Task: estimate the r2SCAN+D4 result for ordered Rb0.25K0.75CuO [No. 44].
Answer: volume 21.6 Å³/atom